{"compound": "loss of one H atom from adsorbed CH3CH(CH3)CHC(CH3)CH3 to the Ru(10-11) surface, leaving CH3C(CH3)CHC(CH3)CH3* and H*", "method": "r2SCAN+rVV10//rev-vdW-DF2", "remark": "not checked against measurements", "reaction energy for separately adsorbed reactants and products [eV]": -0.68}